Calculated properties

- Ba(IO3)2·H2O (C2/c): HSE06 hybrid DFT electronic part of the relative permittivity (ε<sub>el</sub>) 3.08, index of refraction 1.75, optical birefringence 0.112, below-bandgap Fresnel reflectance 0.075, electronic polarizability volume 17.6 Å³ per formula unit
- ZnCrTeO6 (P-31c): HSE06 hybrid DFT electronic part of the relative permittivity (ε<sub>el</sub>) 4.79, index of refraction 2.19, optical birefringence 0.345, below-bandgap Fresnel reflectance 0.139, electronic polarizability volume 13.0 Å³ per formula unit
- Ca3Nb4O12F2 (R-3m): HSE06 hybrid DFT electronic part of the relative permittivity (ε<sub>el</sub>) 4.34, index of refraction 2.08, optical birefringence 0.068, below-bandgap Fresnel reflectance 0.123, electronic polarizability volume 35.6 Å³ per formula unit
- Sr<sub>2</sub>ZnO<sub>3</sub> (Immm, #71): HSE06 hybrid DFT electronic part of the relative permittivity (ε<sub>el</sub>) 3.72, index of refraction 1.93, optical birefringence 0.099, below-bandgap Fresnel reflectance 0.101, electronic polarizability volume 10.2 Å³ per formula unit
- molybdenum(VI) oxide (R3c, #161): HSE06 hybrid DFT electronic part of the relative permittivity (ε<sub>el</sub>) 4.81, index of refraction 2.19, optical birefringence 0.233, below-bandgap Fresnel reflectance 0.140, electronic polarizability volume 7.19 Å³ per formula unit; vs experimental value: MoO3 (Pnma): electronic permittivity 5.7, refractive index 2.3
- Sr<sub>2</sub>Ca<sub>2</sub>BiSbO (I4mm, #107): HSE06 hybrid DFT electronic part of the relative permittivity (ε<sub>el</sub>) 7.62, index of refraction 2.76, optical birefringence 0.109, below-bandgap Fresnel reflectance 0.219, electronic polarizability volume 32.0 Å³ per formula unit
- MgZrN<sub>2</sub> (Pnma, #62): HSE06 hybrid DFT electronic part of the relative permittivity (ε<sub>el</sub>) 5.82, index of refraction 2.41, optical birefringence 0.192, below-bandgap Fresnel reflectance 0.171, electronic polarizability volume 7.82 Å³ per formula unit
- Zr<sub>3</sub>SnO<sub>4</sub>F<sub>6</sub> (Fm-3m, #225): HSE06 hybrid DFT electronic part of the relative permittivity (ε<sub>el</sub>) 3.95, index of refraction 1.99, optical birefringence 0.000, below-bandgap Fresnel reflectance 0.109, electronic polarizability volume 19.2 Å³ per formula unit